Calculated properties

Q: What does r2SCAN meta-GGA give for Heusler FeCo2Ge (Fm-3m) (+1.6% uniaxial strain along [111]) (remark: without LO-TO splitting)?
A: The ω_max(Γ) is 255 cm^-1.

Q: What does DFT (PBEsol) give for Ba2La2Ag2SeS5 (Cm) (on the lattice of Sr2La2Ag2SeS5) (remark: without LO-TO splitting)?
A: The ω_max(Γ) is 303 cm^-1.

Q: What does r2SCAN meta-GGA give for cubic Mn-Ga compound MnGa (P2_13) (remark: without LO-TO splitting)?
A: The ω_max(Γ) is 249 cm^-1.

Task: estimate the MACE-MPA-0 (machine-learned potential) result for trigonal CsGeSbI6 (P312) (remark: without LO-TO splitting).
Answer: ω_max(Γ) 177 cm^-1

Q: What does r2SCAN meta-GGA give for trigonal Pb2CGe (P3m1) (remark: without LO-TO splitting)?
A: The ω_max(Γ) is 474 cm^-1.

Task: estimate the PET-OMat-S (machine-learned potential) result for tetragonal CdCuGe2P4 (I-4) (remark: without LO-TO splitting).
Answer: ω_max(Γ) 354 cm^-1

Q: What does DFT (PBEsol) give for tetragonal Ba-Ag-Al compound BaAgAl (P4/nmm) (remark: without LO-TO splitting)?
A: The ω_max(Γ) is 226 cm^-1.

Q: What does DFT (PBEsol) give for monoclinic ordered Nb0.5Ta0.5Al3 (C2/m) (remark: without LO-TO splitting)?
A: The ω_max(Γ) is 370 cm^-1.